DFT results

formula; symmetry; case; method; remark; incompressibility [GPa]; experimental value
NaS; No. 64; -; SevenNet-0 (machine-learned potential); doubtful: it relaxed to a cell whose proportions differ from the given one's by over 8%; 19; -
Ca2MgRh2; No. 71; -; DFT (PBEsol); -; 69; -
MnFeCoNi; I-4m2; -; MEAM (force field); -; 186; -
CaSnAs2O8; No. 12; -; SevenNet-l3i5+D3(BJ) (machine-learned potential); -; 57; -
Hf5Au3; P4/mmm; -; DFT (PBEsol); -; 148; -
Ti2Ni4InGa; P4/mmm; -; PET-OMat-S (machine-learned potential); -; 145; -
CaMnF6; No. 225; -; SevenNet-0 (machine-learned potential); -; 57; -
NiMo5; No. 65; -; DFT (PBEsol); -; 259; -
ReMo3S7Se; No. 156; -; r2SCAN+D3(BJ); -; 51; -
Co2Pt7; No. 162; -; MACE-MPA-0 (machine-learned potential); -; 254; -
Pt5Ni4; No. 12; -; PET-OMat-S (machine-learned potential); -; 215; -
LiHg2TlTe4; No. 121; -; r2SCAN meta-GGA; -; 31; -
CoPt2Pd3; No. 155; -; SevenNet-0 (machine-learned potential); -; 184; -
Ti2CdBr4; No. 12; -; SOGGA; -; 17; -
Sr3Mg2Ag2Sb4; No. 164; lattice fixed to that of Sr3Mg2Ag2As4; PET-MAD-S 1.6 (machine-learned potential); -; 83; -
MoTeSe; No. 31; -; r2SCAN meta-GGA; -; 101; -
Fe2As2O7; No. 14; -; MACE-MPA-0 (machine-learned potential); doubtful: it relaxed to a cell whose proportions differ from the given one's by over 8%; 71; -
IrAu7; No. 225; -; SevenNet-l3i5 (machine-learned potential); -; 167; -
PbAgTeF; No. 129; -; DFT (PBEsol); -; 60; -
OsIn3; No. 136; -; r2SCAN meta-GGA; -; 105; -
BiSeI; No. 11; -; rev-vdW-DF2; -; 17; -
CoAg4Cu5; No. 156; -; PET-OMat-S (machine-learned potential); -; 117; -
Hf2FeGe; No. 63; -; MACE-MPA-0 (machine-learned potential); -; 129; -
In3Cu2Co2Sb3; No. 156; -; HSE06 hybrid DFT; -; 84; -
TiCo3B2; P6/mmm; -; PET-OMat-S (machine-learned potential); -; 251; -
FeIr4Al3; No. 123; -; HSE06 hybrid DFT; -; 253; -
TaRh5; Cmmm; -; MACE-MPA-0 (machine-learned potential); -; 272; -
In3AlGa2P3Sb3; No. 157; lattice fixed to that of In3AlGa2As3Sb3; r2SCAN meta-GGA; -; 47; -
PbMoO4; No. 141; -; PET-MAD-S 1.6 (machine-learned potential); -; 68; PbMoO4 (wulfenite, I41/a): bulk modulus 72.4 GPa (single crystal, 298 K, adiabatic)
Ti5Co4Pt; P4/mmm; -; SevenNet-l3i5 (machine-learned potential); -; 155; -
MoCoGaC; No. 164; -; DFT (PBEsol); -; 205; -
Fe7Al; No. 139; -; MACE-MPA-0 (machine-learned potential); -; 181; -